Computed values

hybrid DFT (HSE06) predicts that B on Mg's site next to Ti on Mg's site in MgO (Fm-3m) (remark: B_Mg–Ti_Mg can rearrange into a lower defect) has a binding energy Eb for B_Mg• + Ti_Mg•• ⇌ (B_Mg-Ti_Mg)••• (energy released on pairing) of 0.08 eV, a binding energy Eb for B_Mg• + Ti_Mg• ⇌ (B_Mg-Ti_Mg)•• (energy released on pairing) of 0.12 eV, a binding energy Eb for B_Mg• + Ti_Mg× ⇌ (B_Mg-Ti_Mg)• (energy released on pairing) of 0.19 eV, a binding energy Eb for B_Mg× + Ti_Mg× ⇌ (B_Mg-Ti_Mg)× (energy released on pairing) of 0.16 eV and a binding energy Eb for B_Mg′ + Ti_Mg× ⇌ (B_Mg-Ti_Mg)′ (energy released on pairing) of 0.60 eV.